First-principles data

Within GGA-PBEsol, the (10-10) tantalum arsenide surface (space group P6$_3$/mmc) (d$_{slab}$ = 17.3 Å) is found to have a workfunction of 4.46 eV. The point defect $\mathrm{Vac_{F}}$[0] (next to 2 V) in Rb$_2$VF$_4$ (space group I4/mmm) (pure-element reservoirs, 28-atom supercell) was studied in r²SCAN+rVV10, where its E$_{form}$ equals 6.69 eV. the (010) Cs$_2$SrZn$_2$S$_4$ surface (space group C2/m) (d$_{slab}$ = 4.1 Å) was studied in HISS, where its ionisation energy equals 4.71 eV. Cd$_2$BiSbO$_6$ (space group R3) was studied in DD-RSH-CAM, where its computed bandgap equals 3.64 eV. Within GGA-PBEsol, FrNaS (space group Cmcm) is found to have a computed bandgap of 1.19 eV. RhIr2Te6 (space group C2/m) was studied in r²SCAN, where its formation energy per atom equals -0.38 eV per atom. Within r²SCAN, the point defect $\mathrm{V_{O}}$[0] (site 4 of 6) in Ba$_2$La$_2$Co$_4$O$_{11}$ (space group Pmmm) (38 atoms per supercell) is found to have a density of electronic states g(E) within roughly 0.4 eV on either side of the Fermi level of 0.299 states/eV per atom, a spin polarization near the Fermi level of -50.98 %, a total spin moment per cell of 22.63 μB and a maximum site-projected spin moment of 2.624 μB. Within SOGGA, the (110) Nb$_4$Mo$_3$Cr surface (space group P4/mmm) (d$_{slab}$ = 6.7 Å) is found to have a magnetization M of 0.10 μB/atom. Within r²SCAN+rVV10, Ge2MgSb7Te14 (space group Cm) (far pair) (remark: doubtful: the reference from which the result counts may be unsound) is found to have a pairwise interaction energy ΔE$_{int}$ (positive = repulsive) of 0.071 eV. SrPt$_2$ZnGe (space group I-4m2) was studied in r²SCAN, where its cell volume per atom equals 20.0 A^3/atom. The point defect $\mathrm{As_{N}}$ (site 1 of 3) in N$_5$S$_5$Cl (space group C2/c) (1 in every 20 substituted) was studied in rVV10, where its computed largest eigenvalue gap in the neighborhood of the Fermi level equals 1.228 eV and its computed HOMO-LUMO energy gap ΔE$_{HL}$ equals 1.228 eV. Within r²SCAN, ScSeS (space group P-1) is found to have a cell length a of 3.893 Å, a lattice parameter b of 5.169 Å and a length of lattice vector c of 6.981 Å. Within r²SCAN+SOC, the (11-20) surface of SrAu2Cu (space group R-3m) (11.1 Å film) is found to have a workfunction of 3.66 eV. Within HSE06+D3, a sheet of Hf3Se4Te2 (space group C2/m) (2 layers) is found to have an ionisation energy of 5.36 eV. Within PET-OMat-S (machine-learned potential), the (10-10) Sc$_3$Zn$_4$Si$_2$ surface (space group P-62m) (d$_{slab}$ = 11.1 Å) is found to have a surface energy of 1.49 J m-2. Within GGA-PBEsol, Sc$_5$Sn$_2$Sb (space group I4/mcm) is found to have a density of electronic states g(E) within roughly 0.4 eV on either side of the Fermi level of 1.142 states/eV per atom. Within HSE, P substituting for S (6-fold site) in Mg6ZrS8 (space group I4/mmm) (1 in 16) (remark: doubtful: it includes the strain energy of another functional's geometry) is found to have a substitution energy of 3.52 eV. Within r²SCAN, the point defect $\mathrm{V_{C}}$[0] (site 2 of 2) in Zr$_4$C$_3$O (space group Cmmm) (32 atoms per supercell) is found to have an average outward relaxation of the first-neighbor shell around the defect of 0.083 Å and a maximum displacement of a host atom from its unrelaxed position of 0.109 Å. Within GGA-PBEsol, the (11-20) surface of Ga4BAs3Sb2 (space group R3m) (8.0 Å film) is found to have a surface energy of 0.61 J m-2. the (110) WMo$_2$Cr surface (space group F-43m) (d$_{slab}$ = 8.7 Å) was studied in r²SCAN (remark: doubtful), where its workfunction equals 4.79 eV. Ni substituting for Zn (site 3 of 3) in Y2Au3Zn4Al (space group P-4m2) (1 in 16) was studied in r²SCAN, where its density of electronic states g(E) within roughly 0.4 eV on either side of the Fermi level equals 0.462 states/eV per atom. Within HSE, Cd$_3$ZnSe$_2$Te$_2$ (space group Pmm2) is found to have a cell length a of 4.399 Å, a lattice parameter b of 4.424 Å and a length of lattice vector c of 12.53 Å. Within DFT-LDA, the point defect $\mathrm{Sn_{Ge}}$ (site 2 of 3) in SiGe (space group C2) (1 in every 15 substituted) (remark: doubtful: it includes the strain energy of another functional's geometry) is found to have a substitution energy of 0.28 eV. Within r²SCAN, Ba$_3$MoWO$_9$ (space group R3c) is found to have an orientationally averaged effective hole mass (harmonic average) of 4.671 m₀ and a ΔH$_{mix}$ relative to Ba$_3$W$_2$O$_9$ (R-3c) and Ba$_3$Mo$_2$O$_9$ (R-3c) of -1.214 meV per atom.